Simulation summary

With DFT-r2SCAN, we obtain for Au6GaSn2 (#12) a width of hyperbolic range of 0.00 eV and a mean interband ε2 from 800 to 2500 nm of 48. Calculations on HfTi4Fe5 (P4/mmm) with DFT-r2SCAN yield a net magnetic moment of 0.00 μB per atom.